{"formula": "diamond cubic Si", "case": "Re_Si defect, charge 0, spin 1/2, about D2d symmetry, nucleus: Si with 4 Si at 2.35 to 2.36 Å, 3.86 Å from the atom with the most spin, mean of 8 alike", "xc": "DFT-HSE06", "remark": "a mean over unlike nuclei or directions", "net spin within the atom's Voronoi cell [electrons]": 0.012, "s-projected spin magnetization within the atom's PAW sphere [electrons]": 0.002, "PAW-sphere p spin population of the atom [electrons]": 0.005}